Calculated properties

According to rev-vdW-DF2, Ag substituting for In (11-fold site) in CaPtIn5 [P4/mmm] (1 in 20) has a DOS near E_F (about ±0.4 eV) of 0.343 states/eV per atom. According to DFT-PBEsol, Fe4Pt4Pd2MnNi5 [P2/m] has a DOS near E_F (about ±0.4 eV) of 0.924 states/eV per atom, a spin polarization ratio near the Fermi energy of -48.03 %, a maximum zone-centre phonon frequency ω_max of the modelled cell of 270.8 cm⁻¹, a maximum spin magnetic moment on a single atom of 3.519 μ_B and a mixing energy relative to Fe2Pt2PdNi3 and Fe2Pt2PdMn3 in the C2/m structure of -11.89 meV atom⁻¹. At the DFT-PBEsol level, Cd substituting for Al in CaMgAl4 [F-43m] (6.25% Cd) shows a DOS near E_F (about ±0.4 eV) of 0.523 states/eV per atom. At the OFR2 level, Li4IrO5 [I4/m] shows a DOS near E_F (about ±0.4 eV) of 0.492 states/eV per atom. At the SG4 level, CrMnFeGa [F-43m] shows a DOS near E_F (about ±0.4 eV) of 0.977 states/eV per atom. According to DFT-r2SCAN, Mg3La4Ge [P4/mmm] has a DOS near E_F (about ±0.4 eV) of 0.904 states/eV per atom. At the DFT-PBEsol level, Co_Fe in Zr3FeSi3 [C2/m] (substitution level 1/6) shows a DOS near E_F (about ±0.4 eV) of 0.540 states/eV per atom. At the DFT-PBEsol level, Ti2AgAl5 [P4/mmm] shows a DOS near E_F (about ±0.4 eV) of 0.440 states/eV per atom. According to AM05, Hf2TaNb3C6 [P-3m1] has a DOS near E_F (about ±0.4 eV) of 0.310 states/eV per atom. At the DFT-r2SCAN level, In2Sb2SeTe5 [Cm] (remark: doubtful: the average over energy may be far from the value at the Fermi level itself, and can even change the other way) shows a DOS near E_F (about ±0.4 eV) of 0.146 states/eV per atom. At the DFT-PBEsol level, Ta2WV3C6 [P-1] shows a DOS near E_F (about ±0.4 eV) of 0.463 states/eV per atom. According to vdW-DF3-opt2, SrCuGa2Al [I-4m2] has a DOS near E_F (about ±0.4 eV) of 0.373 states/eV per atom. At the DFT-PBEsol level, Mo_Ge in L12 Ni3Ge (11.1% Mo-doped) shows a DOS near E_F (about ±0.4 eV) of 0.618 states/eV per atom. At the DFT-r2SCAN level, N substituting for C (site 1 of 2) in Hf4AlC3 [P63/mmc] (4.17% N) shows a DOS near E_F (about ±0.4 eV) of 0.212 states/eV per atom. According to DFT-HSE06, Co_Cu in Y2CuTe [P21/m] (substitution level 1/8) has a DOS near E_F (about ±0.4 eV) of 0.490 states/eV per atom. At the HSEsol level, neutral Vac_V (next to 6 Ga and 6 V) in V5Ga3 [I-4m2] (supercell of 32 atoms) shows a DOS near E_F (about ±0.4 eV) of 0.465 states/eV per atom. According to AM05, Cd_Bi in Pt5InBi [P4/mmm] (substitution level 1/4) has a DOS near E_F (about ±0.4 eV) of 0.504 states/eV per atom. According to TM, In5Se6 [C2/m] has a DOS near E_F (about ±0.4 eV) of 0.238 states/eV per atom. According to DFT-PBEsol, Fe_Ir in CaIrO3 [Cmcm] (substitution level 1/6) has a DOS near E_F (about ±0.4 eV) of 0.523 states/eV per atom, a spin polarization ratio near the Fermi energy of -2.03 %, a net spin magnetic moment per cell of 2.98 μ_B and a maximum spin magnetic moment on a single atom of 3.071 μ_B. According to DFT (LDA), neutral H_i in WSi2C3 [P3m1] (supercell of 24 atoms) has a DOS near E_F (about ±0.4 eV) of 0.293 states/eV per atom. At the r2SCAN+rVV10 level, neutral V_Ti in TiCo2Pt [P4/mmm] (supercell of 32 atoms) shows a DOS near E_F (about ±0.4 eV) of 0.602 states/eV per atom, a spin polarization ratio near the Fermi energy of -80.05 %, a net spin magnetic moment per cell of 18.17 μ_B and a maximum spin magnetic moment on a single atom of 1.679 μ_B. According to HSEsol, Co_Pd in B19 TiPd [Pmma] (25% Co-doped) has a DOS near E_F (about ±0.4 eV) of 0.682 states/eV per atom. At the DFT-HSE06 level, neutral P_Sb in InAlPSb [P21/m] (supercell of 32 atoms) shows a DOS near E_F (about ±0.4 eV) of 0.200 states/eV per atom. At the optB86b-vdW level, Sb_W (10-fold site) in NbWS3Te [Pmm2] (substitution level 1/4) shows a DOS near E_F (about ±0.4 eV) of 0.408 states/eV per atom. According to DFT-PBEsol, Co_Ir in LaIrSiP [P4/nmm] (substitution level 1/8) has a DOS near E_F (about ±0.4 eV) of 0.384 states/eV per atom. According to AM05, neutral N_i in Au2AgZn [P4/mmm] (supercell of 32 atoms) has a DOS near E_F (about ±0.4 eV) of 0.236 states/eV per atom. According to DFT-r2SCAN, neutral V_Cu (14-fold site) in MgTiCu4 [P4/mmm] (supercell of 24 atoms) has a DOS near E_F (about ±0.4 eV) of 0.489 states/eV per atom, a spin polarization ratio near the Fermi energy of 13.70 % and a maximum spin magnetic moment on a single atom of 0.585 μ_B. According to HSEsol, Cu_Rh (next to 7 Mg, 6 Rh and 1 V) in Mg3VRh4 [R-3m] (substitution level 1/16) has a DOS near E_F (about ±0.4 eV) of 0.313 states/eV per atom. At the DFT-HSE06 level, Mn_Ir in NiAs-type IrSn (16.7% Mn-doped) shows a DOS near E_F (about ±0.4 eV) of 0.355 states/eV per atom, a spin polarization ratio near the Fermi energy of -11.84 %, a net spin magnetic moment per cell of 4.318 μ_B and a maximum spin magnetic moment on a single atom of 4.329 μ_B. At the DFT-HSE06 level, neutral V_Ti in K2TiRuO6 [Fm-3m] (supercell of 40 atoms) shows a DOS near E_F (about ±0.4 eV) of 0.177 states/eV per atom. At the DFT (LDA) level, neutral V_Se (site 4 of 6) in TaWMoSe6 [Cm] (supercell of 27 atoms) shows a DOS near E_F (about ±0.4 eV) of 0.418 states/eV per atom. At the DFT (LDA) level, Mn2Fe4MgZnN2 [I4/mmm] shows a DOS near E_F (about ±0.4 eV) of 1.121 states/eV per atom, a spin polarization ratio near the Fermi energy of -15.94 % and a maximum spin magnetic moment on a single atom of 2.401 μ_B.